DFT results

μ-Ta6Co7; r2SCAN meta-GGA; ρ: 13.95 g/cm³; decomposition energy (negative if stable): 55 meV/atom; cohesive energy per atom: 6.35 eV per atom; electronic DOS g(EF): 0.78 per eV per atom
rhombohedral Rh7Pd6 (R-3m, no. 166); r2SCAN meta-GGA; ρ: 11.46 g/cm³; decomposition energy (negative if stable): 241 meV/atom; cohesive energy per atom: 4.58 eV per atom; electronic DOS g(EF): 1.22 per eV per atom
trigonal CaCdSeS (P3m1, no. 156); r2SCAN+rVV10; ρ: 3.93 g/cm³; decomposition energy (negative if stable): 166 meV/atom; cohesive energy per atom: 3.77 eV per atom
monoclinic La3BiS6 (P21/m, no. 11); r2SCAN meta-GGA; ρ: 5.46 g/cm³; decomposition energy (negative if stable): 14 meV/atom; cohesive energy per atom: 5.16 eV per atom
tetragonal Cu2BeSiTe4 (I-42m, no. 121); r2SCAN+rVV10; ρ: 5.64 g/cm³; decomposition energy (negative if stable): 33 meV/atom; cohesive energy per atom: 3.52 eV per atom
PtTe2 (P-3m1); rev-vdW-DF2; ρ: 9.93 g/cm³; decomposition energy (negative if stable): -72 meV/atom; electronic DOS g(EF): 0.46 per eV per atom [measured: density 9.8 g/cm³ (CdI2 type, single crystal, slightly Pt-deficient, trace S, hydrostatic weighing)]
trigonal Ga2As2Te5 (P-3m1, no. 164); r2SCAN+rVV10; ρ: 6.37 g/cm³; decomposition energy (negative if stable): 131 meV/atom; cohesive energy per atom: 2.82 eV per atom; electronic DOS g(EF): 0.53 per eV per atom
VO2(B); r2SCAN+U; ρ: 4.03 g/cm³; decomposition energy (negative if stable): 8 meV/atom; electronic DOS g(EF): 0.25 per eV per atom [measured: density 4.05 g/cm³ (VO2(B))]
monoclinic MgNi4O5(O2)2 (P2/c, no. 13); r2SCAN+U; ρ: 3.78 g/cm³; decomposition energy (negative if stable): 225 meV/atom
Ba2CePtO6 (Fm-3m); r2SCAN meta-GGA; ρ: 7.81 g/cm³; decomposition energy (negative if stable): -56 meV/atom; cohesive energy per atom: 5.72 eV per atom
B2 MgO; r2SCAN meta-GGA; ρ: 3.71 g/cm³; decomposition energy (negative if stable): 810 meV/atom; cohesive energy per atom: 4.44 eV per atom [measured: MgO (Fm-3m): density 3.58 g/cm³ (Irtran 5), cohesive energy 1000 kJ/mol, or 5.182 eV per atom (not a direct heat of vaporisation)]
B1 PbS; rev-vdW-DF2; ρ: 7.48 g/cm³; decomposition energy (negative if stable): -317 meV/atom [measured: density 7.61 g/cm³ (cubic)]